## GaN(10-10) (clean surface), surface N atom (bonded to H and 3 Ga; level with the adsorbate-free surface's top heavy atom) beside reacted EtOH (split into C2H5O (on Ga) and H (on N)), coverage 1.01 × 10¹⁴ cm⁻²
PBEsol ΔSCF on r²SCAN+rVV10 geometries results
remark: its lab check passed, but had no case like this; other products may be lower
N 1s XPS peak position on a binding-energy scale zeroed at the adsorbate-free surface's vacuum level and calibrated with one measured line: 402.77 eV
ΔBE(N 1s) vs. the substrate peak: 0.69 eV

## amorphous indium gallium zinc oxide with an atomic ratio of In:Ga:Zn = 2:2:1, O atom (bonded to 1 In, 2 Ga and 1 Zn; 3.34 Å from the defect) at interstitial H (charge -1; as a hydroxyl; nearest metals Ga at 2.4 Å, In at 2.4 Å, Zn at 2.5 Å, Zn at 2.7 Å and In at 3.1 Å)
r2SCAN results
remark: such values missed their lab check; a learned potential made the glass; metals trap two of the electrons, and in HSE06 such forms are almost never as stable as charge +1; includes a lasting rearrangement of the glass
¹⁷O quadrupole coupling C_Q (eQV_zz/h): -2.64 MHz
electric field gradient asymmetry parameter: 0.40

## F/Si(100)-(2×1) (1 ML, one F per dimer atom), Al atom (in CH3AlCl; bonded to C and Cl, and to 2 F of the surface) of reacted AlMe2Cl (split into CH3AlClF (with F from the slab, on F) and CH3 (on Si)), coverage 0.85 × 10¹⁴ cm⁻²
r²SCAN ΔSCF on r²SCAN+rVV10 geometries results
remark: its lab check passed, but had no case like this; its calibration, in a metal, may not carry over; other products may be lower
Al 2p3/2 XPS peak position on a binding-energy scale zeroed at the adsorbate-free surface's vacuum level and calibrated with one measured line: 80.85 eV

## β-Si3N4(0001) at a coverage of 6.0 F nm⁻² plus 6.0 NH nm⁻², reaction Si* + F* + Sn(acac)2(g) → Si(acac)* + SnF(acac)(g) at a top Si atom (originally bonded to 3 N and 1 F), A = 1.50 nm² per surface cell
HSE06-D3(BJ)//r²SCAN+rVV10 results
remark: not checked against measurements
reaction energy of the ligand's uptake: 0.26 eV